## (AsI3)(PI3) (space group R3)
hybrid DFT (HSE06) results
calculated least direct gap: 2.70 eV

## sinoite (disilicon dinitride oxide)
DFT (r2SCAN) results
calculated least direct gap: 5.61 eV